First-principles data

initially bare W(110), then modified (added O: 1.2 per nm²), recoil ejection of W from the surface, kick along the outward normal to the W atom, which has 10 W-W and 1 W-O bonds to the surface and lies 1.16 Å below the highest atom, 0.85 nm² cell at 0 K, one trajectory after a recoil of 11.45 eV by r2SCAN molecular dynamics → maximum restoring force F_max on W 4.13 eV/Å, upward displacement of the W atom at maximum force 0.54 Å, polar angle of the outgoing velocity as the W comes free 17 °, lateral kinetic energy of the W atom as it clears the surface 0.06 eV, substrate kinetic energy as the tungsten atom escapes from the surface 0.38 eV, maximum substrate atom displacement at the moment of W escape 0.30 Å